LAK on r2SCAN geometries predicts that a Ga atom (bonded to 5 O; to 4 O without the defect; 3.46 Å from the defect) at interstitial H (charge -1; as a hydroxyl; nearest metals Zn at 2.4 Å, Zn at 2.5 Å, In at 2.6 Å, In at 2.6 Å and In at 2.7 Å) in amorphous In-Ga-Zn oxide (In:Ga:Zn = 2:1:3) (remark: such values missed their lab check; a learned potential made the glass; metals trap two of the electrons, and in HSE06 such forms are almost never as stable as charge +1; includes a lasting rearrangement of the glass) has a quadrupole coupling C_Q of ⁷¹Ga of 12.6 MHz.
HSE06 on r2SCAN geometries predicts that a Ga atom (bonded to 4 O; to 5 O without the defect; 3.19 Å from the defect) at interstitial H (charge -1; as H on metal; nearest metals Zn at 1.7 Å, In at 1.8 Å, Zn at 2.9 Å, Ga at 3.2 Å and In at 3.4 Å) in non-crystalline InGaZnO$_4$ formed by cooling at 270 kelvin per picosecond (remark: such values missed their lab check; a learned potential made the glass; usually not the lowest form at this charge; includes a lasting rearrangement of the glass) has a quadrupole coupling C_Q of ⁷¹Ga of -18.0 MHz.
r²SCAN gives a Ga atom (neighbours O at 1.81, 1.88 and 1.96 Å; H at 1.57 Å; nearest metal Zn at 2.79 Å; 1.57 Å from the defect) at an O vacancy holding two H (charge 0; as two H on metals; the missing O was bonded to 1 In, 1 Ga and 2 Zn; nearest metals In at 1.9 Å, Zn at 2.4 Å, Zn at 2.4 Å, Ga at 2.7 Å and Zn at 3.4 Å) in a-In–Ga–Zn–O with cation ratio In:Ga:Zn = 1:1:2 (remark: such values missed their lab check; a learned potential made the glass; includes a lasting rearrangement of the glass) a quadrupole coupling C_Q of ⁷¹Ga of 28.3 MHz and a field-gradient asymmetry η of 0.45.
r²SCAN gives a Ga atom (bonded to 4 O; 3.16 Å from the defect) at interstitial H (charge -1; as a hydroxyl; nearest metals Ga at 2.5 Å, In at 2.7 Å, Ga at 3.2 Å, In at 3.2 Å and Ga at 3.5 Å) in amorphous In-Ga-Zn oxide (In:Ga:Zn = 2:2:1) (remark: such values missed their lab check; a learned potential made the glass; it may ionize in a larger cell; metals trap two of the electrons, and in HSE06 such forms are almost never as stable as charge +1; includes a lasting rearrangement of the glass) a quadrupole coupling C_Q of ⁷¹Ga of 17.4 MHz and a field-gradient asymmetry η of 0.49.
LAK on r2SCAN geometries gives a Ga atom (bonded to 4 O at 1.81 to 1.85 Å) in amorphous In-Ga-Zn oxide (In:Ga:Zn = 3:1:2) (defect-free, quenched sample 4) (remark: such values missed their lab check; a learned potential made the glass) a quadrupole coupling C_Q of ⁷¹Ga of 9.6 MHz.
r2SCAN with semicore states gives a Ga atom (bonded to 4 O at 1.81 to 1.88 Å) (the lower in coupling of 2 such) in a-In–Ga–Zn–O with cation ratio In:Ga:Zn = 3:2:1 (quenched structure 2, no defects) (remark: such values missed their lab check; a learned potential made the glass) a quadrupole coupling C_Q of ⁷¹Ga of 13.0 MHz.
LAK on r2SCAN geometries gives a Ga atom (bonded to 4 O; 3.85 Å from the defect) at interstitial H (charge -1; as H on metal; nearest metals Ga at 1.6 Å, Ga at 2.2 Å, Ga at 3.0 Å, Zn at 3.1 Å and Zn at 3.3 Å) in Ga-Zn-O in the amorphous phase (Ga:Zn at. ratio 1:1) (remark: such values missed their lab check; a learned potential made the glass; usually not the lowest form at this charge) a quadrupole coupling C_Q of ⁷¹Ga of -7.4 MHz.
HSE06 on r2SCAN geometries gives a Ga atom (bonded to 5 O; 3.80 Å from the defect) at an O vacancy (charge +2; the missing O was bonded to 3 Ga; nearest metals Ga at 2.3 Å, Ga at 2.4 Å, Ga at 2.7 Å, Ga at 3.0 Å and Ga at 3.3 Å) in amorphous Ga$_2$O$_3$ (a-Ga$_2$O$_3$) (remark: such values missed their lab check; a learned potential made the glass) a quadrupole coupling C_Q of ⁷¹Ga of -18.5 MHz.
LAK on r2SCAN geometries gives a Ga atom (bonded to 4 O; 3.94 Å from the defect) at interstitial H (charge -1; as a hydroxyl; nearest metals Ga at 2.5 Å, Ga at 2.5 Å, Zn at 2.6 Å, Zn at 2.7 Å and Ga at 3.1 Å) in Ga-Zn-O in the amorphous phase (Ga:Zn at. ratio 2:1) (remark: such values missed their lab check; a learned potential made the glass; metals trap two of the electrons, and in HSE06 such forms are almost never as stable as charge +1; includes a lasting rearrangement of the glass; the sign means little, as η is near 1) a quadrupole coupling C_Q of ⁷¹Ga of 20.7 MHz.
HSE06 on r2SCAN geometries gives a Ga atom (bonded to 5 O at 1.82 to 2.17 Å) in amorphous Ga-Zn oxide (Ga:Zn = 5:1) (defect-free, quenched sample 1) (remark: such values missed their lab check; a learned potential made the glass) a quadrupole coupling C_Q of ⁷¹Ga of -18.2 MHz.
HSE06 on r2SCAN geometries predicts that a Ga atom (with a share of the trapped electrons; neighbours O at 1.91, 1.98, 1.98 and 2.03 Å; nearest metal In at 2.83 Å; 3.22 Å from the defect) at interstitial H (charge -1; as a hydroxyl; nearest metals Ga at 2.5 Å, Ga at 2.6 Å, Ga at 2.6 Å, In at 2.9 Å and In at 2.9 Å) in a-In–Ga–Zn–O with cation ratio In:Ga:Zn = 2:3:1 (remark: such values missed their lab check; a learned potential made the glass; it may ionize in a larger cell; metals trap two of the electrons, and in HSE06 such forms are almost never as stable as charge +1) has a quadrupole coupling C_Q of ⁷¹Ga of 14.2 MHz and a field-gradient asymmetry η of 0.75.
LAK on r2SCAN geometries predicts that a Ga atom (bonded to 4 O; 3.32 Å from the defect) at interstitial H (charge -1; as H on metal; nearest metals In at 1.9 Å, In at 2.0 Å, Ga at 3.2 Å, Ga at 3.3 Å and In at 3.3 Å) in amorphous In-Ga-Zn oxide (In:Ga:Zn = 2:1:1) (remark: such values missed their lab check; a learned potential made the glass; usually not the lowest form at this charge) has a quadrupole coupling C_Q of ⁷¹Ga of -8.2 MHz.
LAK on r2SCAN geometries gives a Ga atom (bonded to 4 O at 1.80 to 1.86 Å) in amorphous In-Ga-Zn oxide (In:Ga:Zn = 3:1:1) (defect-free, quenched sample 2) (remark: such values missed their lab check; a learned potential made the glass) a quadrupole coupling C_Q of ⁷¹Ga of 25.5 MHz.
HSE06 on r2SCAN geometries predicts that a Ga atom (bonded to 4 O; 3.54 Å from the defect) at interstitial H (charge -1; as H on metal; nearest metals Zn at 1.6 Å, In at 2.1 Å, Ga at 2.4 Å, Ga at 3.1 Å and Ga at 3.2 Å) in amorphous In-Ga-Zn oxide (In:Ga:Zn = 1:3:2) (remark: such values missed their lab check; a learned potential made the glass; usually not the lowest form at this charge; includes a lasting rearrangement of the glass) has a quadrupole coupling C_Q of ⁷¹Ga of -15.6 MHz.
HSE06 on r2SCAN geometries gives a Ga atom (bonded to 4 O; 3.63 Å from the defect) at an O vacancy holding one H (charge -1; as H on metal; the missing O was bonded to 2 In and 2 Zn; nearest metals In at 2.1 Å, Zn at 2.2 Å, Zn at 2.3 Å, In at 2.4 Å and In at 2.8 Å) in a-In–Ga–Zn–O with cation ratio In:Ga:Zn = 4:2:3 (remark: such values missed their lab check; a learned potential made the glass; it may ionize in a larger cell; metals trap two of the electrons, and in HSE06 such forms are almost never as stable as charge +1) a quadrupole coupling C_Q of ⁷¹Ga of 15.4 MHz.
r²SCAN gives a Ga atom (with a share of the trapped electrons; neighbours O at 1.84 and 1.86 Å; nearest metal In at 2.76 Å; 2.09 Å from the defect) at an O vacancy holding one H (charge -1; as H on metal; the missing O was bonded to 1 In and 2 Ga; nearest metals Ga at 1.9 Å, Ga at 2.1 Å, In at 2.2 Å, In at 3.5 Å and Ga at 3.7 Å) in amorphous In-Ga oxide (In:Ga = 1:1) (remark: such values missed their lab check; a learned potential made the glass; metals trap two of the electrons, and in HSE06 such forms are almost never as stable as charge +1) a quadrupole coupling C_Q of ⁷¹Ga of 52.8 MHz and a field-gradient asymmetry η of 0.31.